DFT results

Crystal	Space group	Case	Theory	Remark	Surface energy [J/m^2]
tetragonal Ta<sub>6</sub>Ni<sub>16</sub>Ge<sub>3</sub>As<sub>4</sub>(1 1 2) surface	I4/mmm	NM calculation	r2SCAN	-	1.87
cubic Mg<sub>5</sub>Sn<sub>3</sub>P<sub>6</sub>Te<sub>2</sub>(2 1 1) surface	I-43m	-	r2SCAN+rVV10	may be polar	0.86
orthorhombic tungsten rhenium boride (WReB<sub>4</sub>)	Pmma	(0 1 1) slab	r2SCAN	-	3.38
hexagonal lithium aluminum carbide (LiAlC)	P6<sub>3</sub>mc	(10-10) slab	r2SCAN	may be polar	1.92
monoclinic LiBiO<sub>2</sub>(OH)<sub>2</sub>(3 1 0) surface	C2/c	-	r2SCAN+rVV10	-	0.52
D019 La<sub>3</sub>Al(21-30) surface	-	-	r2SCAN	-	0.87
triclinic Ba<sub>24</sub>HgHf<sub>5</sub>O<sub>34</sub>(O<sub>2</sub>)	P1	(1 1 0) slab	r2SCAN	-	0.69
trigonal scandium zirconium sulfide (Sc<sub>4</sub>Zr<sub>9</sub>S<sub>24</sub>)	P-3m1	(01-13) slab	r2SCAN+rVV10	-	0.78